{"compound": "Ba-Zn-Sn compound Ba3Zn4Sn2", "space_group": "C2/m", "method": "r²SCAN", "calculated bandgap [eV]": 0.00}
{"compound": "Sc8C3NS4", "space_group": "R-3m", "method": "r²SCAN", "calculated bandgap [eV]": 0.00}